Si(110) with a monolayer of H (one on each outermost Si atom), etch step (*Si)(*SiH)2SiH + Cl2(g) → (*Si)(*SiH)2SiCl + HCl(g) (Cl2 replacing H), 1.25 nm² cell
functional: HSE06-D3(BJ)//r²SCAN+rVV10
remark: its k-points omit Γ, so the gap may be too wide
theoretical electronic band gap of the thin slab prior to the step, with surface states included: 2.51 eV
energy of the highest occupied state of the initial slab, referenced to vacuum: -5.55 eV
slab LUMO energy vs. vacuum before the reaction step: -3.04 eV
theoretical HOMO–LUMO gap of the thin slab after the step (including surface states, any gaseous product removed): 2.51 eV
highest occupied orbital energy ε<sub>HOMO</sub> of the slab relative to E<sub>vac</sub> (post-step, any volatile product removed): -5.72 eV
E<sub>LUMO</sub> − E<sub>vac</sub> of the slab (after the step, any gaseous product desorbed): -3.20 eV

amorphous HfO2 with 6.7 OH per nm², bis(ethylcyclopentadienyl)ruthenium adsorbed, 1.19 nm² cell
functional: r²SCAN+rVV10
remark: crowded by its periodic images; one patch of a glass that a learned potential made
change in surface dipole moment per simulation cell upon adsorption (positive when its positive end faces outward): 0.04 e Å
ZPE correction to the adsorption energy: 0.02 eV
entropy change upon adsorption within the harmonic approximation, T = 250 °C, p = 1 bar: -185 J/(mol K)